Pt₂Mg in Cmcm | r2SCAN meta-GGA | Vzz at the Mg nucleus: -0.75 ×10²¹ V/m² | η of the EFG at Mg: 0.76 | Mg quadrupolar coupling constant CQ (absolute value): 3.60 MHz | highest pure quadrupole resonance frequency of magnesium: 0.990 MHz